## Pd-Cu-Sn compound PdCuSn<sub>4</sub> (space group No. 123), +1.5% uniaxial deformation along [001]
r2SCAN+SOC results
atomic volume: 22.5 Å^3/atom

## Ge<sub>3</sub>Sn<sub>2</sub>S<sub>2</sub>Te<sub>3</sub> (space group No. 160)
r²SCAN results
ρ: 5.560 g/cm^3
mean nearest-neighbour distance: 2.787 Å
length of lattice vector a: 4.136 Å
lattice parameter c: 54.57 Å
average nearest-neighbor distance at the 6-coordinate Ge site: 2.943 Å

## Au-In-Sn-Bi compound AuIn<sub>2</sub>SnBi (space group No. 156), ε<sub>biax</sub> = +3% in the (0001) plane, all other strains zero
BLYP results
density of states within about 0.2 eV of the Fermi energy: 0.453 states/eV per atom
strain energy per atom: 6.595 meV/atom
average of the two in-plane principal stresses (tension taken as positive): 1.075 GPa

## SrGaTaS<sub>5</sub> (strontium gallium tantalum sulfide) (space group No. 15)
LAK results
remark: doubtful: it includes the strain energy of another functional's geometry
E<sub>f</sub>: -1.37 eV/atom

## Na<sub>5</sub>CuAs<sub>2</sub> (sodium copper arsenide) (space group No. 166)
MACE-MPA-0 (machine-learned potential) results
lowest zone-center optical phonon frequency (negative if imaginary): 55.48 cm⁻¹

## Nb-Mo-Ir-Co compound Nb<sub>2</sub>MoIr<sub>3</sub>Co<sub>6</sub> (space group No. 47), ε<sub>biax</sub> = +2.4% in the (001) plane, all other strains zero
PET-OMat-S (machine-learned potential) results
strain energy per atom: 23.83 meV/atom
average of the two in-plane principal stresses (tension taken as positive): 11.63 GPa

## ZnHg<sub>4</sub>Se<sub>2</sub>Te<sub>3</sub> (space group No. 119)
PBEsol results
atomic volume: 31.0 Å^3/atom

## La-Zn-In compound La<sub>2</sub>Zn<sub>5</sub>In<sub>3</sub> (space group No. 115)
PBEsol results
remark: doubtful
density of states within about 0.2 eV of the Fermi energy: 0.342 states/eV per atom

## AuC4P3 (space group Ima2)
rev-vdW-DF2 results
atomic volume: 18.9 Å^3/atom

## MnVRh2 (space group P4/mmm)
SevenNet-l3i5 (machine-learned potential) results
remark: not the ground state; doubtful: it relaxed to a cell whose proportions differ from the given one's by over 8%
E<sub>f</sub>: -0.29 eV/atom

## GaNbO4 (space group P1), P1 order with 62% unlike pairs
HSE06 results
remark: doubtful: it includes the strain energy of another functional's geometry
configurational energy (C2/m ordering taken as zero): 72.48 meV/atom

## Si (space group C2/m)
r²SCAN results
effective mass of electrons: 0.30 m_e
experiment: Si (phase not stated): electron mass = 0.19 m_e (smallest effective mass)

## MgYAu2 (space group P4/mmm)
PBEsol+SOC results
remark: doubtful: it includes the strain energy of another functional's geometry
relative energy vs. the P63/mmc polymorph: 60.52 meV/atom

## SnPtS<sub>2</sub>Te<sub>2</sub> (space group No. 44), -2% uniaxial deformation along [010]
HSE06 results
remark: doubtful
calculated minimum direct energy gap: 0.296 eV

## In<sub>4</sub>HgS<sub>3</sub> (indium mercury sulfide) (space group No. 13)
r²SCAN results
density of states within about 0.4 eV of the Fermi energy: 0.271 states/eV per atom

## SrCaIrPtSn<sub>4</sub> (space group No. 38), under biaxial strain of +1% in the (001) plane
r²SCAN results
density of states within about 0.2 eV of the Fermi energy: 0.372 states/eV per atom
strain energy per atom: 2.557 meV/atom
average of the two in-plane principal stresses (tension taken as positive): 1.655 GPa